| crystal | space group | method | remark | result |
|---|---|---|---|---|
| Al2Cu3La | P6/mmm, hexagonal | HSE12s | - | compression modulus 84 GPa |
| MgPbTe4Zn2 | Amm2, orthorhombic | EV93 | - | average electron effective mass 0.22 mₑ |
| B2 AlIr | Pm-3m, cubic | r2SCAN | doubtful | Fermi velocity averaged over the Fermi surface 4.643 10⁵ m/s |
| AlAsInSb | P4/mmm, tetragonal | HSE06 | - | heat of formation 0.00 eV/atom |